DFT results

ordered In0.75Ga0.25N in P3m1, no. 156, Al_Ga, 1 in 4 by DFT-PBEsol => theoretical E_LUMO − E_HOMO 0.000 eV